Simulation summary

* Ga3 Ir4 Th2 (#64): r2SCAN meta-GGA phonon-limited resistivity at 300 K along the most conductive direction (r2SCAN) 73.12 μΩ-cm, ratio of the largest to the smallest principal resistivity calculated with r2SCAN 1.21, phonon-limited resistivity at 77 K from the Ziman formula (r2SCAN) 15.96 μΩ-cm, temperature coefficient of the phonon-limited resistivity at 300 K in r2SCAN 0.347 % per K, Drude relaxation time at 300 K (r2SCAN) 9.0 fs, Drude plasma frequency calculated with r2SCAN 2.61 eV
* YHfN2 (R-3m): r2SCAN meta-GGA phonon-limited resistivity at 300 K along the most conductive direction (r2SCAN) 11.40 μΩ-cm, ratio of the largest to the smallest principal resistivity calculated with r2SCAN 1.13, phonon-limited resistivity at 77 K from the Ziman formula (r2SCAN) 0.94 μΩ-cm, temperature coefficient of the phonon-limited resistivity at 300 K in r2SCAN 0.461 % per K, Drude relaxation time at 300 K (r2SCAN) 9.6 fs, Drude plasma frequency calculated with r2SCAN 6.41 eV
* Ta2 W5 (#166): r2SCAN meta-GGA phonon-limited resistivity at 300 K along the most conductive direction (r2SCAN) 4.48 μΩ-cm, ratio of the largest to the smallest principal resistivity calculated with r2SCAN 1.20, phonon-limited resistivity at 77 K from the Ziman formula (r2SCAN) 0.66 μΩ-cm, temperature coefficient of the phonon-limited resistivity at 300 K in r2SCAN 0.367 % per K, Drude relaxation time at 300 K (r2SCAN) 26.4 fs, Drude plasma frequency calculated with r2SCAN 6.25 eV
* Co1 Ni1 Si4 (#166): r2SCAN meta-GGA phonon-limited resistivity at 300 K along the most conductive direction (r2SCAN) 6.32 μΩ-cm, ratio of the largest to the smallest principal resistivity calculated with r2SCAN 1.05, phonon-limited resistivity at 77 K from the Ziman formula (r2SCAN) 0.50 μΩ-cm, temperature coefficient of the phonon-limited resistivity at 300 K in r2SCAN 0.429 % per K, Drude relaxation time at 300 K (r2SCAN) 22.6 fs, Drude plasma frequency calculated with r2SCAN 5.81 eV